Tl2AlGe3SiBO12 [I-4]
functional: r²SCAN
energy of formation: -2.1 eV/atom

Fe4CoGe2 [R-3m]
functional: r²SCAN
energy of formation: 0.0 eV/atom

Ca2Hf3Ti3O14 [C2/c]
functional: r²SCAN
energy of formation: -3.6 eV/atom

RbLiSi2Te3 [R3c]
functional: r²SCAN
energy of formation: -0.4 eV/atom